Calculated properties

## MgZr2N [R-3m]
r²SCAN results
upper limit of the phonon spectrum: 513 1/cm
⟨ωph⟩: 250 1/cm
Debye temperature from the first moment of the phonon density of states: 480 K
largest frequency gap in the phonon band structure: 127 1/cm
vibrational zero-point energy: 46.5 meV atom⁻¹
heat capacity per unit mass at constant volume and 298 K: 0.393 kJ/(kg K)

## LaInS₃ [Pnma, no. 62]
r²SCAN results
upper limit of the phonon spectrum: 324 1/cm
frequency of the uppermost LO branch as q → 0: 324 1/cm
⟨ωph⟩: 176 1/cm
Debye temperature from the first moment of the phonon density of states: 338 K
largest frequency gap in the phonon band structure: 0 1/cm
vibrational zero-point energy: 32.8 meV atom⁻¹

## CaNb₂F₁₁ [Ibam, no. 72]
r²SCAN results
remark: has imaginary modes; may be too low, without LO-TO splitting
upper limit of the phonon spectrum: 677 1/cm

## SrCrF₄ [I4/mcm, no. 140]
r2SCAN+U results
upper limit of the phonon spectrum: 565 1/cm
frequency of the uppermost LO branch as q → 0: 562 1/cm
⟨ωph⟩: 244 1/cm
Debye temperature from the first moment of the phonon density of states: 468 K
largest frequency gap in the phonon band structure: 45 1/cm
vibrational zero-point energy: 45.4 meV atom⁻¹